Calculations on a (010)-oriented surface of orthorhombic In2Ga3P2As3 in Imm2, no. 44 (8.1 Å film) with LAK (remark: doubtful: it includes the strain energy of another functional's geometry) yield a surface energy of 0.7 J/m2.
Calculations on a (100)-oriented surface of tetragonal tantalum monoarsenide (TaAs) in I41md, no. 109 (8.6 Å film) with SCAN (remark: doubtful: it includes the strain energy of another functional's geometry) yield a surface energy of 2.5 J/m2.
With rigid-ion Morse (force field), we obtain for a (001)-oriented surface of tetragonal TiGeO4 in P-421m, no. 113 (17.6 Å film) a surface energy of 2.4 J/m2.
Calculations on a (010)-oriented surface of monoclinic ordered Ge0.5Si0.5O2 in Pc, no. 7 (15.3 Å film) with SevenNet-l3i5 (machine-learned potential) yield a surface energy of 1.6 J/m2.
Calculations on a (110)-oriented surface of cubic PtInGa in F-43m, no. 216 (4.4 Å film) with revPBE (remark: doubtful: it includes the strain energy of another functional's geometry) yield a surface energy of 0.7 J/m2.
With GGA-PBE, we obtain for the (110) surface of PbSn in Pmma (11.8 Å film) (remark: doubtful: it includes the strain energy of another functional's geometry) a surface energy of 0.1 J/m2.
Calculations on a (101)-oriented surface of tetragonal ZrGeSb in P4/nmm, no. 129 (6.9 Å film) with MACE-MPA-0 (machine-learned potential) yield a surface energy of 1.1 J/m2.
Calculations on a (110)-oriented surface of tetragonal RbKBrI in P4/mmm, no. 123 (7.1 Å film) with PET-OMat-S (machine-learned potential) yield a surface energy of 0.1 J/m2.